Q: What does PET-MAD-S 1.6 (machine-learned potential) give for a neutral vacant vanadium site in V$_{2}$AlN (P6$_{3}$/mmc) (32-atom simulation cell, with respect to the elemental phases)?
A: The formation energy is 2.05 eV.